Relaxed structures from a DFT study of these cases:
- Hf(NO3)4 adsorbed on a full inhibitor layer of (dimethylamino)trimethylsilane (bound by SiMe3(NMe2) + H* → SiC3H9* + C2H7N; 2.5 per nm²) on amorphous HfO2 with 6.7 OH per nm²
- the reaction Hf(NO3)4 → Hf(NO3)3* + NO3* at a full inhibitor layer of (dimethylamino)trimethylsilane (bound by SiMe3(NMe2) + H* → SiC3H9* + C2H7N; 2.5 per nm²) on amorphous HfO2 with 6.7 OH per nm²
- the reaction O-H* + Hf(NO3)4 → O-Hf(NO3)3* + HNO3 at a full inhibitor layer of (dimethylamino)trimethylsilane (bound by SiMe3(NMe2) + H* → SiC3H9* + C2H7N; 2.5 per nm²) on amorphous HfO2 with 6.7 OH per nm²
- the reaction O-[C3H9Si]* + Hf(NO3)4 → O-Hf(NO3)3* + [C3H9Si]NO3 at a full inhibitor layer of (dimethylamino)trimethylsilane (bound by SiMe3(NMe2) + H* → SiC3H9* + C2H7N; 2.5 per nm²) on amorphous HfO2 with 6.7 OH per nm²
- Hf(NO3)4 adsorbed on a full inhibitor layer of (dimethylamino)trimethylsilane (bound by SiMe3(NMe2) + H* → SiC3H9* + C2H7N; 2.5 per nm²), less one molecule per cell, on amorphous HfO2 with 6.7 OH per nm²
- the reaction Hf(NO3)4 → Hf(NO3)3* + NO3* at a full inhibitor layer of (dimethylamino)trimethylsilane (bound by SiMe3(NMe2) + H* → SiC3H9* + C2H7N; 2.5 per nm²), less one molecule per cell, on amorphous HfO2 with 6.7 OH per nm²
- the reaction O-H* + Hf(NO3)4 → O-Hf(NO3)3* + HNO3 at a full inhibitor layer of (dimethylamino)trimethylsilane (bound by SiMe3(NMe2) + H* → SiC3H9* + C2H7N; 2.5 per nm²), less one molecule per cell, on amorphous HfO2 with 6.7 OH per nm²
- the reaction O-[C3H9Si]* + Hf(NO3)4 → O-Hf(NO3)3* + [C3H9Si]NO3 at a full inhibitor layer of (dimethylamino)trimethylsilane (bound by SiMe3(NMe2) + H* → SiC3H9* + C2H7N; 2.5 per nm²), less one molecule per cell, on amorphous HfO2 with 6.7 OH per nm²

They can include metastable forms and reference structures, such as a clean host or a free molecule. Learned potentials proposed many of the starting structures, and made any amorphous part.

A slab (C9H38Hf29N4O75Si3), relaxed in r2SCAN+rVV10 with the first 49 atoms held:
158
Lattice="11.0452 0 0 -0.3012 10.8186 0 0 0 32.5" pbc="T T F"
H 3.936 6.808 6
O 4.147 7.473 6.655
H 0.503 1.544 7.021
H 2.618 3.776 7.005
O 1.034 0.885 7.479
O 1.971 3.436 7.627
H 6.892 8.544 7.691
O 1.544 9.102 7.869
O 9.528 8.735 8.066
Hf 3.057 7.979 8.209
H 4.377 10.627 8.22
O 2.018 6.307 8.3
O 4.565 9.685 8.312
O 6.901 8.257 8.61
Hf -0.088 9.996 8.559
O 10.165 4.413 8.75
Hf 2.333 1.742 8.914
O 4.261 1.958 8.916
Hf 1.026 4.792 8.981
H 6.879 6.044 8.958
O 9.872 0.572 9.287
O 6.962 5.309 9.578
O 7.571 2.533 9.751
Hf 8.725 8.243 9.782
O 1.72 0.124 9.932
Hf 5.617 9.168 10.042
O 1.548 3.061 10.13
Hf 8.717 4.309 10.109
O 3.958 7.954 10.117
Hf 5.618 2.347 10.356
O 9.403 6.454 10.389
O 10.53 9.066 10.431
O 5.564 0.263 10.567
Hf 8.797 1.012 10.78
O 7.66 9.826 10.836
O 0.983 5.385 10.872
O 5.046 4.194 10.951
O 6.887 7.56 10.973
O 9.74 2.813 11.216
Hf 6.206 5.764 11.69
O 1.466 8.172 11.661
Hf 0.733 10.249 11.7
Hf -0.152 6.857 11.828
Hf 0.517 3.438 11.92
O 7.726 4.499 11.956
O 4.279 2.079 12.061
O 6.846 1.814 12.203
Hf 3.387 7.977 12.179
O 5.192 9.052 12.168
O 9.961 0.186 12.265
O 0.994 1.493 12.349
O 4.174 6.123 12.346
Hf 5.186 0.31 12.648
O 10.282 5.042 12.593
O 2.783 10.195 12.57
Hf 4.038 3.954 12.813
O 9.402 8.105 12.802
Hf 7.376 8.684 12.755
O 2.067 4.015 13.154
O 6.742 6.885 13.474
O 6.721 10.46 13.481
Hf 7.478 3.151 13.582
O 5.803 4.318 13.604
O 0.438 9.913 13.729
O 0.387 6.872 13.912
Hf 10.779 1.07 13.994
O -0.063 3.16 14.202
O 2.995 8.101 14.241
O 8.848 1.752 14.324
O 4.505 -0.001 14.556
Hf 10.234 5.155 14.578
O 3.848 2.779 14.817
O 8.288 4.701 14.84
Hf 10.139 8.611 14.75
Hf 2.251 10.077 14.751
O 6.459 1.865 14.897
O 7.917 8.754 14.878
H 5.735 4.901 14.965
O 1.547 1.235 15.075
Hf 1.866 3.344 15.107
Hf 7.888 0.156 15.158
O 3.209 5.222 15.156
Hf 7.457 6.663 15.391
Hf 1.898 6.816 15.37
O 9.605 10.53 15.388
O 9.493 6.84 15.614
O 0.752 5.034 15.818
Hf 4.83 1.458 15.918
O 5.837 5.346 15.883
O 0.977 8.637 15.857
O 3.082 10.809 16.679
O 6.678 0.264 16.853
Hf 4.169 4.881 16.943
O 6.888 7.411 17.134
O 2.552 3.458 17.165
O 2.918 6.631 17.21
H 10.499 2.789 17.278
H 2.747 0.077 17.395
H 0.327 1.255 17.419
O 5.126 2.971 17.396
H 6.328 6.904 17.732
H 6.011 3.084 17.759
C 0.086 2.186 17.939
H 8.344 8.902 17.93
H 2.883 7.16 18.01
H 9.214 10.457 18.089
Si 6.762 10.736 18.436
Si 1.608 3.118 18.494
C 8.4 9.841 18.485
H 0.544 5.336 18.634
H 5.17 8.876 18.567
O 4.863 5.505 18.706
O 1.461 9.094 18.651
H 10.53 1.932 18.818
H 7.9 2.236 18.824
C 5.354 9.771 19.165
H 4.444 10.379 19.156
H 2.742 1.044 19.308
C 1.115 4.708 19.323
C 7.26 1.532 19.366
H 6.293 2.006 19.55
H 8.651 9.59 19.52
H 1.988 5.278 19.648
C 2.627 2.072 19.659
N 0.938 9.18 19.712
H 3.626 2.497 19.775
H 7.029 7.518 19.825
H 7.655 5.882 19.972
H 0.499 4.517 20.207
H 3.709 7.883 20.243
H 5.55 9.475 20.197
O 0.455 10.288 20.188
H 7.722 1.364 20.343
Si 5.197 5.867 20.269
C 6.919 6.583 20.377
O 0.817 8.197 20.542
H 2.153 2.036 20.644
C 3.927 7.072 20.941
H 5.81 3.564 21.026
H 2.989 6.567 21.182
H 4.125 3.929 21.416
C 5.13 4.351 21.358
H 7.185 6.776 21.419
H 4.288 7.538 21.863
O 9.25 8.606 22.006
O 7.465 9.87 22.14
Hf 0.207 9.468 22.198
N 8.642 9.743 22.15
O 9.475 10.724 22.303
H 5.423 4.622 22.376
O 2.356 9.78 22.458
N 2.535 0.222 22.753
O 1.297 0.602 22.758
O 3.449 0.937 22.984
O 0.61 7.545 23.14
N 0.351 7.96 24.336
O 0.021 9.22 24.356
O 0.408 7.281 25.302

A slab (C9H38Hf29N4O75Si3), relaxed in r2SCAN+rVV10 with the first 49 atoms held:
158
Lattice="11.0452 0 0 -0.3012 10.8186 0 0 0 32.5" pbc="T T F"
H 3.936 6.808 6
O 4.147 7.473 6.655
H 0.503 1.544 7.021
H 2.618 3.776 7.005
O 1.034 0.885 7.479
O 1.971 3.436 7.627
H 6.892 8.544 7.691
O 1.544 9.102 7.869
O 9.528 8.735 8.066
Hf 3.057 7.979 8.209
H 4.377 10.627 8.22
O 2.018 6.307 8.3
O 4.565 9.685 8.312
O 6.901 8.257 8.61
Hf -0.088 9.996 8.559
O 10.165 4.413 8.75
Hf 2.333 1.742 8.914
O 4.261 1.958 8.916
Hf 1.026 4.792 8.981
H 6.879 6.044 8.958
O 9.872 0.572 9.287
O 6.962 5.309 9.578
O 7.571 2.533 9.751
Hf 8.725 8.243 9.782
O 1.72 0.124 9.932
Hf 5.617 9.168 10.042
O 1.548 3.061 10.13
Hf 8.717 4.309 10.109
O 3.958 7.954 10.117
Hf 5.618 2.347 10.356
O 9.403 6.454 10.389
O 10.53 9.066 10.431
O 5.564 0.263 10.567
Hf 8.797 1.012 10.78
O 7.66 9.826 10.836
O 0.983 5.385 10.872
O 5.046 4.194 10.951
O 6.887 7.56 10.973
O 9.74 2.813 11.216
Hf 6.206 5.764 11.69
O 1.466 8.172 11.661
Hf 0.733 10.249 11.7
Hf -0.152 6.857 11.828
Hf 0.517 3.438 11.92
O 7.726 4.499 11.956
O 4.279 2.079 12.061
O 6.846 1.814 12.203
Hf 3.387 7.977 12.179
O 5.192 9.052 12.168
O 9.965 0.184 12.262
O 0.997 1.494 12.35
O 4.174 6.122 12.345
Hf 5.18 0.306 12.646
O 10.283 5.043 12.593
O 2.785 10.195 12.571
Hf 4.038 3.956 12.809
O 9.4 8.104 12.803
Hf 7.375 8.682 12.758
O 2.068 4.011 13.153
O 6.74 6.882 13.474
O 6.718 10.458 13.485
Hf 7.48 3.151 13.581
O 5.803 4.315 13.6
O 0.439 9.913 13.729
O 0.386 6.876 13.914
Hf 10.78 1.07 13.991
O -0.064 3.16 14.202
O 2.997 8.101 14.242
O 8.851 1.749 14.315
O 4.504 0.004 14.558
Hf 10.235 5.157 14.578
O 3.856 2.789 14.841
O 8.29 4.7 14.842
Hf 10.138 8.611 14.751
Hf 2.249 10.08 14.755
O 6.471 1.874 14.91
O 7.916 8.751 14.882
H 5.733 4.899 14.952
O 1.548 1.233 15.078
Hf 1.864 3.344 15.106
O 3.203 5.223 15.149
Hf 7.888 0.159 15.158
Hf 7.46 6.659 15.394
Hf 1.896 6.821 15.372
O 9.605 10.53 15.387
O 9.495 6.841 15.615
O 0.752 5.036 15.818
Hf 4.841 1.454 15.924
O 5.834 5.338 15.874
O 0.983 8.644 15.857
O 3.088 10.809 16.688
O 6.668 0.257 16.849
Hf 4.165 4.861 16.924
O 6.896 7.382 17.149
H 10.426 2.937 17.249
O 2.528 3.45 17.169
O 2.922 6.614 17.206
H 0.173 1.351 17.307
H 2.765 0.123 17.407
O 5.108 2.956 17.42
H 6.324 6.866 17.728
H 5.971 3.064 17.832
C -0.016 2.268 17.872
H 8.363 8.898 17.918
H 2.932 7.151 18.001
H 9.225 10.456 18.084
Si 6.77 10.724 18.428
Si 1.559 3.079 18.471
C 8.41 9.838 18.472
H 5.22 8.837 18.567
H 10.417 2.007 18.742
H 0.59 5.319 18.721
O 4.881 5.522 18.67
O 0.623 7.939 18.729
H 7.856 2.248 18.817
C 5.386 9.733 19.17
H 4.458 10.312 19.186
H 2.297 0.839 19.328
C 7.253 1.518 19.369
C 1.15 4.65 19.379
H 3.567 2.056 19.504
H 8.637 9.599 19.515
C 2.49 1.887 19.577
H 6.282 1.963 19.597
H 2.06 5.167 19.693
H 7.048 7.437 19.847
N 0.418 8.328 19.824
H 7.607 5.802 20.166
Si 5.14 5.868 20.248
H 3.646 7.9 20.163
H 5.612 9.429 20.195
H 7.761 1.345 20.322
H 0.551 4.449 20.271
O 1.149 9.233 20.417
C 6.865 6.551 20.458
H 2.207 2.018 20.625
O 10.5 7.912 20.582
C 3.852 7.095 20.87
H 5.714 3.578 21.046
H 2.913 6.582 21.102
H 3.976 3.878 21.182
C 4.964 4.331 21.297
O 10.581 1.976 21.546
H 7.056 6.812 21.503
O 9.712 10.68 21.524
N 10.821 0.842 21.795
H 4.21 7.565 21.791
Hf 0.029 9.137 22.28
O 0.865 0.44 22.356
H 5.09 4.581 22.355
O 9.207 8.21 22.914
O 0.9 7.29 23.054
O 1.953 9.15 23.297
N 1.953 7.878 23.54
O 2.807 7.316 24.132
N 9.207 8.761 24.084
O 10.241 9.529 24.264
O 8.365 8.59 24.897

A slab (C9H38Hf28O63Si3), relaxed in r2SCAN+rVV10 with the first 49 atoms held:
141
Lattice="11.0452 0 0 -0.3012 10.8186 0 0 0 30" pbc="T T F"
H 3.936 6.808 6
O 4.147 7.473 6.655
H 0.503 1.544 7.021
H 2.618 3.776 7.005
O 1.034 0.885 7.479
O 1.971 3.436 7.627
H 6.892 8.544 7.691
O 1.544 9.102 7.87
O 9.528 8.735 8.066
Hf 3.057 7.979 8.209
H 4.377 10.627 8.22
O 2.018 6.307 8.3
O 4.565 9.685 8.312
O 6.901 8.257 8.61
Hf -0.088 9.996 8.559
O 10.165 4.413 8.75
Hf 2.333 1.742 8.914
O 4.261 1.958 8.916
Hf 1.026 4.792 8.981
H 6.879 6.044 8.958
O 9.872 0.572 9.287
O 6.962 5.309 9.578
O 7.571 2.533 9.751
Hf 8.725 8.243 9.782
O 1.72 0.124 9.932
Hf 5.617 9.168 10.042
O 1.548 3.061 10.13
Hf 8.717 4.309 10.109
O 3.958 7.954 10.117
Hf 5.618 2.347 10.356
O 9.403 6.454 10.389
O 10.53 9.066 10.431
O 5.564 0.263 10.567
Hf 8.797 1.012 10.78
O 7.66 9.826 10.836
O 0.983 5.385 10.872
O 5.046 4.194 10.951
O 6.887 7.56 10.973
O 9.74 2.813 11.216
Hf 6.206 5.764 11.69
O 1.466 8.172 11.661
Hf 0.733 10.249 11.7
Hf -0.152 6.857 11.828
Hf 0.517 3.438 11.92
O 7.726 4.499 11.956
O 4.279 2.079 12.061
O 6.846 1.814 12.203
Hf 3.387 7.977 12.179
O 5.192 9.052 12.168
O 9.965 0.185 12.263
O 4.173 6.123 12.346
O 0.998 1.493 12.351
Hf 5.18 0.306 12.645
O 10.282 5.044 12.593
O 2.785 10.195 12.572
Hf 4.038 3.955 12.81
O 9.401 8.105 12.805
Hf 7.375 8.683 12.758
O 2.067 4.015 13.151
O 6.741 6.884 13.476
O 6.717 10.459 13.486
Hf 7.48 3.151 13.581
O 5.803 4.318 13.6
O 0.439 9.911 13.731
O 0.387 6.877 13.915
Hf 10.778 1.069 13.991
O -0.064 3.16 14.199
O 2.995 8.102 14.244
O 8.849 1.749 14.317
O 4.505 0.001 14.559
Hf 10.234 5.157 14.577
O 3.852 2.787 14.824
O 8.289 4.701 14.843
Hf 10.138 8.612 14.753
Hf 2.25 10.079 14.756
O 6.469 1.876 14.91
O 7.917 8.753 14.884
H 5.731 4.906 14.952
O 1.545 1.234 15.079
Hf 1.863 3.344 15.103
Hf 7.887 0.158 15.16
O 3.202 5.224 15.152
Hf 7.461 6.661 15.396
Hf 1.894 6.822 15.374
O 9.604 10.531 15.386
O 9.496 6.84 15.614
O 0.751 5.035 15.817
Hf 4.836 1.459 15.918
O 5.831 5.347 15.873
O 0.983 8.642 15.867
O 3.382 0.001 16.687
O 6.666 0.259 16.849
Hf 4.165 4.869 16.928
O 2.537 3.443 17.164
O 2.911 6.614 17.214
O 6.91 7.377 17.156
H 0.123 1.416 17.27
H 10.402 3.018 17.258
H 2.739 0.166 17.381
O 5.112 2.966 17.411
H 6.331 6.869 17.736
H 5.993 3.079 17.784
C -0.045 2.325 17.856
H 2.946 7.142 18.014
H 8.356 8.905 17.988
H 9.202 10.472 18.046
Si 6.758 10.733 18.433
Si 1.55 3.089 18.459
C 8.406 9.871 18.495
H 5.228 8.831 18.571
H 10.398 2.047 18.728
H 0.66 5.365 18.734
O 4.881 5.535 18.669
H 7.839 2.255 18.836
H 4.44 10.307 19.148
C 5.373 9.737 19.163
H 2.24 0.823 19.273
C 7.213 1.532 19.37
C 1.191 4.663 19.381
H 3.514 2.021 19.544
H 8.685 9.688 19.537
C 2.434 1.86 19.563
H 6.236 1.983 19.558
H 2.113 5.144 19.713
H 7.039 7.457 19.897
H 7.62 5.809 20.088
H 3.695 7.897 20.235
H 5.579 9.453 20.197
H 7.681 1.364 20.344
H 0.577 4.474 20.266
Si 5.154 5.852 20.253
C 6.883 6.53 20.452
H 2.099 1.957 20.599
C 3.883 7.064 20.915
H 5.764 3.555 21.004
H 4.022 3.822 21.14
H 2.929 6.575 21.125
C 5.001 4.29 21.268
H 7.101 6.724 21.506
H 4.234 7.498 21.856
H 5.119 4.517 22.331

A slab (C9H38Hf28O63Si3), relaxed in r2SCAN+rVV10 with the first 49 atoms held:
141
Lattice="11.0452 0 0 -0.3012 10.8186 0 0 0 30" pbc="T T F"
H 3.936 6.808 6
O 4.147 7.473 6.655
H 0.503 1.544 7.021
H 2.618 3.776 7.005
O 1.034 0.885 7.479
O 1.971 3.436 7.627
H 6.892 8.544 7.691
O 1.544 9.102 7.87
O 9.528 8.735 8.066
Hf 3.057 7.979 8.209
H 4.377 10.627 8.22
O 2.018 6.307 8.3
O 4.565 9.685 8.312
O 6.901 8.257 8.61
Hf -0.088 9.996 8.559
O 10.165 4.413 8.75
Hf 2.333 1.742 8.914
O 4.261 1.958 8.916
Hf 1.026 4.792 8.981
H 6.879 6.044 8.958
O 9.872 0.572 9.287
O 6.962 5.309 9.578
O 7.571 2.533 9.751
Hf 8.725 8.243 9.782
O 1.72 0.124 9.932
Hf 5.617 9.168 10.042
O 1.548 3.061 10.13
Hf 8.717 4.309 10.109
O 3.958 7.954 10.117
Hf 5.618 2.347 10.356
O 9.403 6.454 10.389
O 10.53 9.066 10.431
O 5.564 0.263 10.567
Hf 8.797 1.012 10.78
O 7.66 9.826 10.836
O 0.983 5.385 10.872
O 5.046 4.194 10.951
O 6.887 7.56 10.973
O 9.74 2.813 11.216
Hf 6.206 5.764 11.69
O 1.466 8.172 11.661
Hf 0.733 10.249 11.7
Hf -0.152 6.857 11.828
Hf 0.517 3.438 11.92
O 7.726 4.499 11.956
O 4.279 2.079 12.061
O 6.846 1.814 12.203
Hf 3.387 7.977 12.179
O 5.192 9.052 12.168
O 9.964 0.185 12.263
O 4.173 6.123 12.346
O 0.998 1.493 12.35
Hf 5.183 0.307 12.645
O 10.282 5.044 12.592
O 2.784 10.194 12.572
Hf 4.038 3.956 12.809
O 9.401 8.105 12.805
Hf 7.375 8.682 12.758
O 2.068 4.013 13.151
O 6.74 6.884 13.476
O 6.718 10.459 13.487
Hf 7.48 3.151 13.581
O 5.803 4.318 13.599
O 0.439 9.911 13.731
O 0.387 6.876 13.914
Hf 10.777 1.069 13.99
O -0.064 3.16 14.197
O 2.995 8.102 14.245
O 8.849 1.749 14.317
O 4.504 0.002 14.557
Hf 10.234 5.157 14.576
O 3.853 2.789 14.832
O 8.289 4.7 14.843
Hf 10.139 8.611 14.754
Hf 2.25 10.079 14.754
O 6.47 1.876 14.91
O 7.916 8.752 14.885
H 5.73 4.907 14.951
O 1.546 1.234 15.078
Hf 1.862 3.342 15.103
Hf 7.888 0.157 15.16
O 3.201 5.224 15.15
Hf 7.461 6.661 15.398
Hf 1.894 6.821 15.374
O 9.604 10.531 15.386
O 9.496 6.839 15.614
O 0.75 5.035 15.816
Hf 4.838 1.458 15.92
O 5.83 5.346 15.872
O 0.982 8.641 15.867
O 3.083 10.817 16.687
O 6.667 0.258 16.85
Hf 4.164 4.865 16.925
O 2.53 3.445 17.164
O 2.909 6.61 17.215
O 6.913 7.372 17.16
H 0.105 1.432 17.252
H 10.385 3.035 17.255
H 2.744 0.16 17.385
O 5.106 2.961 17.416
H 6.331 6.862 17.736
C -0.061 2.336 17.846
H 5.977 3.071 17.811
H 2.945 7.136 18.016
H 8.358 8.904 17.997
H 9.206 10.469 18.034
Si 6.763 10.736 18.433
Si 1.537 3.091 18.454
C 8.412 9.875 18.494
H 5.246 8.827 18.582
H 10.384 2.05 18.716
H 0.661 5.372 18.733
O 4.884 5.531 18.665
H 7.828 2.266 18.823
H 4.446 10.3 19.149
C 5.383 9.738 19.169
H 2.176 0.816 19.283
C 7.217 1.538 19.367
C 1.182 4.663 19.381
H 3.492 1.979 19.511
H 8.697 9.703 19.536
C 2.408 1.85 19.555
H 6.239 1.979 19.572
H 2.106 5.135 19.721
H 7.04 7.445 19.901
H 7.619 5.797 20.092
H 3.722 7.906 20.244
H 5.59 9.461 20.204
H 7.702 1.374 20.334
H 0.561 4.475 20.261
Si 5.153 5.843 20.25
C 6.882 6.518 20.456
H 2.1 1.97 20.597
C 3.884 7.057 20.911
H 5.785 3.56 21.026
H 4.033 3.786 21.088
H 2.919 6.578 21.092
C 4.994 4.277 21.259
H 7.099 6.711 21.51
H 4.221 7.467 21.868
H 5.062 4.504 22.326

A slab (C9H37Hf29N3O72Si3), relaxed in r2SCAN+rVV10 with the first 49 atoms held:
153
Lattice="11.0452 0 0 -0.3012 10.8186 0 0 0 32.5" pbc="T T F"
H 3.936 6.808 6
O 4.147 7.473 6.655
H 0.503 1.544 7.021
H 2.618 3.776 7.005
O 1.034 0.885 7.479
O 1.971 3.436 7.627
H 6.892 8.544 7.691
O 1.544 9.102 7.869
O 9.528 8.735 8.066
Hf 3.057 7.979 8.209
H 4.377 10.627 8.22
O 2.018 6.307 8.3
O 4.565 9.685 8.312
O 6.901 8.257 8.61
Hf -0.088 9.996 8.559
O 10.165 4.413 8.75
Hf 2.333 1.742 8.914
O 4.261 1.958 8.916
Hf 1.026 4.792 8.981
H 6.879 6.044 8.958
O 9.872 0.572 9.287
O 6.962 5.309 9.578
O 7.571 2.533 9.751
Hf 8.725 8.243 9.782
O 1.72 0.124 9.932
Hf 5.617 9.168 10.042
O 1.548 3.061 10.13
Hf 8.717 4.309 10.109
O 3.958 7.954 10.117
Hf 5.618 2.347 10.356
O 9.403 6.454 10.389
O 10.53 9.066 10.431
O 5.564 0.263 10.567
Hf 8.797 1.012 10.78
O 7.66 9.826 10.836
O 0.983 5.385 10.872
O 5.046 4.194 10.951
O 6.887 7.56 10.973
O 9.74 2.813 11.216
Hf 6.206 5.764 11.69
O 1.466 8.172 11.661
Hf 0.733 10.249 11.7
Hf -0.152 6.857 11.828
Hf 0.517 3.438 11.92
O 7.726 4.499 11.956
O 4.279 2.079 12.061
O 6.846 1.814 12.203
Hf 3.387 7.977 12.179
O 5.192 9.052 12.168
O 9.971 0.179 12.249
O 4.167 6.125 12.342
O 0.989 1.498 12.353
O 10.297 5.036 12.616
O 2.772 10.201 12.567
Hf 5.19 0.314 12.655
Hf 4.03 3.951 12.825
Hf 7.38 8.679 12.775
O 9.401 8.09 12.861
O 2.051 4.038 13.153
O 6.725 6.892 13.46
Hf 7.442 3.175 13.565
O 5.789 4.363 13.628
O 6.735 10.437 13.553
O 0.416 9.901 13.729
O 0.367 6.855 13.941
Hf 10.761 1.067 13.984
O -0.057 3.154 14.241
O 3.034 8.09 14.217
O 8.831 1.781 14.259
O 4.508 0.001 14.546
Hf 10.295 5.102 14.609
O 3.831 2.727 14.694
Hf 2.259 10.086 14.733
O 8.281 4.816 14.771
Hf 10.176 8.631 14.787
O 6.449 1.886 14.882
O 1.543 1.206 15.043
H 5.59 5.154 15.008
O 7.927 8.653 14.959
Hf 1.901 3.312 15.108
Hf 7.847 0.265 15.208
O 3.246 5.158 15.18
Hf 1.973 6.792 15.346
Hf 7.468 6.64 15.37
O 9.557 10.538 15.353
O 0.843 5.039 15.815
O 9.624 6.799 15.828
O 1.033 8.63 15.808
Hf 4.79 1.481 15.918
O 5.749 5.609 15.902
O 3.058 10.816 16.653
O 6.474 0.288 16.825
O 8.697 2.511 16.995
Hf 4.147 4.884 17.028
O 2.651 3.305 17.141
O 3.063 6.75 17.131
O 5.253 3.076 17.22
O 9.603 4.476 17.204
H 10.888 2.039 17.251
H 2.723 0.052 17.374
N 8.602 3.646 17.421
O 7.572 6.934 17.407
H 0.764 0.583 17.577
H 6.156 3.224 17.559
Hf 9.326 6.538 17.945
O 10.283 8.569 17.863
H 8.108 9.184 17.871
C 0.493 1.558 17.983
O 7.633 4.09 18.035
H 2.909 7.213 17.96
H 8.826 10.759 18.236
N 0.387 8.207 18.299
H 5.337 8.487 18.284
O 0.533 6.936 18.372
Si 6.36 10.708 18.445
Si 1.893 2.665 18.506
C 8.066 10.037 18.546
O 1.242 8.984 18.619
H 4.094 9.675 18.68
H 10.925 1.38 18.874
H 0.379 4.513 18.9
O 4.392 5.225 18.94
C 5.127 9.385 18.873
H 3.622 0.908 19.073
H 5.736 2.044 19.413
H 7.49 1.937 19.527
C 1.187 4.07 19.476
H 8.333 9.681 19.543
C 6.564 1.362 19.585
C 3.083 1.714 19.57
H 1.923 4.847 19.672
O 9.35 5.291 19.787
H 6.553 7.082 19.916
H 5.218 9.12 19.929
H 3.816 2.382 20.016
O 9.295 7.42 19.999
H 3.241 7.875 20.134
H 2.511 1.262 20.387
H 0.769 3.734 20.428
Si 4.541 5.752 20.49
H 6.476 0.987 20.61
H 6.943 5.503 20.61
N 9.384 6.287 20.604
C 6.282 6.371 20.697
H 2.255 6.644 20.92
C 3.261 7.065 20.865
H 5.013 3.55 21.551
H 3.29 3.938 21.686
C 4.296 4.359 21.712
H 6.455 6.831 21.673
O 9.487 6.171 21.784
H 3.474 7.519 21.837
H 4.464 4.743 22.723

A slab (C9H38Hf28O63Si3), relaxed in r2SCAN+rVV10 with the first 49 atoms held:
141
Lattice="11.0452 0 0 -0.3012 10.8186 0 0 0 30" pbc="T T F"
H 3.936 6.808 6
O 4.147 7.473 6.655
H 0.503 1.544 7.021
H 2.618 3.776 7.005
O 1.034 0.885 7.479
O 1.971 3.436 7.627
H 6.892 8.544 7.691
O 1.544 9.102 7.87
O 9.528 8.735 8.066
Hf 3.057 7.979 8.209
H 4.377 10.627 8.22
O 2.018 6.307 8.3
O 4.565 9.685 8.312
O 6.901 8.257 8.61
Hf -0.088 9.996 8.559
O 10.165 4.413 8.75
Hf 2.333 1.742 8.914
O 4.261 1.958 8.916
Hf 1.026 4.792 8.981
H 6.879 6.044 8.958
O 9.872 0.572 9.287
O 6.962 5.309 9.578
O 7.571 2.533 9.751
Hf 8.725 8.243 9.782
O 1.72 0.124 9.932
Hf 5.617 9.168 10.042
O 1.548 3.061 10.13
Hf 8.717 4.309 10.109
O 3.958 7.954 10.117
Hf 5.618 2.347 10.356
O 9.403 6.454 10.389
O 10.53 9.066 10.431
O 5.564 0.263 10.567
Hf 8.797 1.012 10.78
O 7.66 9.826 10.836
O 0.983 5.385 10.872
O 5.046 4.194 10.951
O 6.887 7.56 10.973
O 9.74 2.813 11.216
Hf 6.206 5.764 11.69
O 1.466 8.172 11.661
Hf 0.733 10.249 11.7
Hf -0.152 6.857 11.828
Hf 0.517 3.438 11.92
O 7.726 4.499 11.956
O 4.279 2.079 12.061
O 6.846 1.814 12.203
Hf 3.387 7.977 12.179
O 5.192 9.052 12.168
O 9.962 0.182 12.263
O 4.171 6.122 12.346
O 0.992 1.492 12.35
Hf 5.176 0.303 12.642
O 10.285 5.045 12.591
O 2.783 10.194 12.565
Hf 4.034 3.96 12.806
O 9.402 8.102 12.806
Hf 7.377 8.685 12.759
O 2.067 4.002 13.153
O 6.738 6.884 13.468
O 6.712 10.46 13.497
Hf 7.485 3.146 13.583
O 5.805 4.31 13.586
O 0.436 9.913 13.732
O 0.398 6.879 13.913
Hf 10.773 1.069 13.993
O -0.067 3.163 14.203
O 3.002 8.108 14.247
O 8.847 1.741 14.315
O 4.494 0.013 14.551
Hf 10.245 5.159 14.574
O 8.3 4.697 14.831
Hf 10.14 8.612 14.755
Hf 2.244 10.084 14.753
O 6.486 1.885 14.94
O 3.86 2.808 14.865
H 5.733 4.909 14.909
O 7.919 8.749 14.878
O 1.542 1.24 15.074
Hf 1.862 3.347 15.113
O 3.207 5.229 15.132
Hf 7.879 0.155 15.173
Hf 7.473 6.647 15.381
Hf 1.907 6.824 15.383
O 9.599 10.529 15.396
O 9.505 6.839 15.614
O 0.759 5.049 15.816
O 5.837 5.34 15.836
Hf 4.839 1.447 15.929
O 0.989 8.644 15.868
O 3.352 0.021 16.679
O 6.576 0.186 16.821
Hf 4.186 4.844 16.899
O 6.955 7.337 17.15
H 10.353 3.088 17.172
O 2.502 3.483 17.178
O 2.968 6.597 17.215
H 2.681 0.213 17.341
H 0.062 1.485 17.31
O 5.067 2.931 17.445
H 4.78 8.647 17.588
H 6.25 6.92 17.66
C 10.928 2.431 17.831
H 5.902 2.991 17.92
H 3.09 7.156 17.987
H 8.386 8.934 17.991
H 7.597 3.673 18.215
H 8.278 5.267 18.449
Si 6.37 10.352 18.36
H 8.811 10.62 18.383
Si 1.462 3.22 18.454
H 0.641 5.543 18.62
O 5.061 5.553 18.576
C 4.981 9.119 18.551
C 8.13 9.792 18.611
H 10.289 2.214 18.694
H 4.077 9.642 18.87
C 7.73 4.467 18.957
H 2.463 1.057 19.245
C 1.094 4.829 19.312
H 5.207 8.34 19.278
H 5.342 1.301 19.487
C 6.345 0.887 19.607
H 7.069 1.705 19.561
C 2.279 2.052 19.659
H 8.383 4.068 19.739
Si 6.181 5.216 19.729
H 2.003 5.28 19.721
H 8.303 9.517 19.655
H 7.222 7.459 19.904
H 3.238 2.451 19.994
H 0.401 4.67 20.142
H 1.65 1.919 20.544
H 6.399 0.466 20.616
H 5.166 3.115 20.638
C 6.778 6.752 20.606
C 5.433 4.098 21.024
H 5.986 7.259 21.163
H 7.553 6.469 21.324
H 4.53 4.556 21.436
H 6.132 3.944 21.851
